DFT results

Compound & Symmetry & System & Functional & Remark & Result & observed \\
\hline
In2GaAs3 & P3m1 & - & HSE06 & - & calculated widest gap near the Fermi level 0.426 eV; calculated gap between filled and empty levels 0.426 eV & - \\
W2MoS3Se3 & - & two-dimensional (2D) nanosheet & r2SCAN & doubtful & ionization potential 5.55 eV & - \\
Ga3As2Sb(010) slab & Imm2, #44 & 18.5 Å film & revPBE & - & ionization potential 4.52 eV & - \\
In3GaTeSe3 & P3m1 & Br substituting for Se (site 3 of 3), 1 in 12 & PBE+D3(BJ) & - & substitution energy 0.45 eV & - \\
NbWMo2Se8 (niobium tungsten molybdenum selenide) & P-6m2, #187 & As-on-Se substitution (site 4 of 4), 1 in 24 & rev-vdW-DF2 & - & substitution energy 1.48 eV & - \\
BeZn2S2Se(11-20) slab & P3m1, #156 & 5.6 Å film & PBEsol & - & ionization potential 5.98 eV & - \\
cadmium metastannate & R32, #155 & - & MACE-MPA-0 (machine-learned potential) & - & volume 13.4 Å³/atom & - \\
low quartz (silicon(IV) oxide) & - & (0001) surface plane, 12.7 Å film & HSE06@PBE & - & ionization potential 9.75 eV & SiO2 (amorphous): ionisation energy = 9.4 eV \\
ordered Ge0.25Si0.75 & Fmm2, #42 & - & LDA & - & volume 21.2 Å³/atom & - \\
Ga3N2P & P3m1, #156 & neutral Ga-on-N antisite defect (site 3 of 4), 36-atom cell & r2SCAN & doubtful & density of states within about 0.4 eV of the Fermi level 0.187 states/eV per atom & - \\
Mg5ZnO6 (magnesium zinc oxide) & P31m, #157 & neutral Mg vacancy (site 2 of 2), 36-atom cell, from the pure elements & PBE & doubtful: it includes the strain energy of another functional's geometry & formation energy 8.33 eV & - \\
ordered Ge2.5Si0.5N4 & I-4, #82 & neutral N vacancy (next to 3 Ge), 28-atom cell, from the pure elements & PBE & - & formation energy 2.26 eV & - \\
2H-tungsten(IV) telluride & P6_3/mmc, #194 & two-dimensional (2D) nanosheet, 4 layers & r2SCAN & - & ionization potential 4.74 eV & - \\
4H-zinc monosulfide & - & Ga-on-Zn substitution (site 1 of 2), 1 in 16 & PBEsol & - & lattice constant a 3.805 Å; lattice constant c 12.46 Å; mean distance from the doped site to its 4 nearest neighbours 2.421 Å; change in volume per atom 1.459 % & - \\
indium tribromide & C2/m, #12 & two-dimensional (2D) nanosheet, 2 layers & PBE+D3(BJ) & - & cleavage energy 0.19 J/m2 & - \\
galena (lead monosulfide) & - & (110) surface plane, 14.6 Å film & PBEsol & - & surface energy 0.50 J/m2 & - \\